DFT results

| formula | symmetry | system | method | remark | binding energy (positive for attraction) [eV] |
|---|---|---|---|---|---|
| cubic Al | No. 225 | interstitial N paired with Ru substituting for Al, 108-site supercell, pair separation 3.45 Å, 2 common host neighbors, N coordinated by 4 Al | PBEsol on rescaled r2SCAN geometries | not checked against measurements; takes r2SCAN's k-mesh correction, which is too large for this functional; may not be converged with the k-mesh | 0.019 |